Sc2Mg3Ag3 (R3m) | r2SCAN meta-GGA | average Bader volume of Sc 13.0 Å³ | average Bader volume of Mg 8.7 Å³ | average Bader volume of Ag 34.8 Å³
ZrCrSi (#129) | r2SCAN meta-GGA | ρλ along the worst axis 57.2 ×10⁻¹⁶ Ω m²
RbMg4As2P (#123) | r2SCAN+rVV10 shifted to the HSE06 gap | calculated absorption edge offset above E_g 0.35 eV | threshold energy for direct absorption of 10 per micrometer 3.14 eV | optical absorption coefficient for vertical transitions at a wavelength of 589 nm 0.60 per μm | photovoltaic efficiency limit of a 0.5 μm film from direct optical transitions 15.4 %
Ag2HgSnS4 (#121) | r2SCAN+SOC | spin splitting of the valence band 1 meV | linear spin-splitting coefficient for holes 0.15 eV Å | spin splitting of the conduction band 0.00 meV | spin-splitting parameter α of the conduction band 0.17 eV Å